compound; symmetry; system; theory; remark; electron affinity (EA) [eV]
La4N2O3; C2/m; (010) slab, thickness t = 3.7 Å; HSE12; -; 1.2
corundum-type indium sulfide; -; (10-10) slab, thickness t = 3.8 Å; r2SCAN; -; 4.3
Ca4InSb; P4/mmm; (101) slab, thickness t = 4.3 Å; r2SCAN; -; 2.1
tysonite-type bismuth trifluoride; -; (0001) slab, thickness t = 3.6 Å; HISS; -; 4.1
Rb2LiAlH6; Fm-3m; (110) slab, thickness t = 5.6 Å; r2SCAN; -; 1.5
HgZn2S2Se; R3m; (11-20) surface, 5.9 Å film; r²SCAN+D3(BJ); -; 3.9
Tl2ReCl2Br4; C2/m; (001) slab, thickness t = 5.9 Å; HSEsol; not the ground state; 4.4
Cs2RbScF6; -; (110) thin film, ~13 Å thick, indexed on the ordered crystal's axes, outermost F replaced by H; PBEsol; -; 1.5
FrAuSe; Cmcm; (100) surface, 14.6 Å film; sX-LDA; -; 2.8
Cs2VF4; I4/mmm; (100) slab, thickness t = 4.2 Å; r²SCAN+D3(BJ)-ATM; not the ground state; 0.6
titanium dichloride; Fmm2; two-dimensional crystal, 4 layers thick; HSE06+D3; -; 3.1
Tl2TiCl2Br4; C2/m; (001) slab, thickness t = 11.7 Å; HSE06; -; 4.5
MgAu2F8; C2/m; two-dimensional crystal, layer number N = 1; HSE06+D3; -; 5.5
AgBS2; -; (001) thin film, ~9 Å thick, indexed on the ordered crystal's axes, outermost S replaced by O; HSE06; -; 4.0
Mg2Pb3S3Se2; R3m; (11-20) surface, 4.0 Å film; AM05; -; 2.8
Tl4InBr5; I4/m; (110) slab, thickness t = 14.6 Å; HISS+SOC; -; 2.9